DFT results

## o-HfO$_{2}$ (#29), complex of lanthanum substituting for hafnium and fluorine substituting for oxygen, q = -1, S = 1/2, 3-fold coordinated O site with a mean Hf–O distance of 2.10 Å, approximate C1 symmetry
DD-PBE0 on HSE06 geometries results
remark: this charge is never the stable one; the electron may be partly the host's own
net spin on all the F atoms: 0.01 electrons
net spin on all the Hf atoms: 0.62 electrons
net spin on all the La atoms: 0.00 electrons
net spin on all the O atoms: 0.37 electrons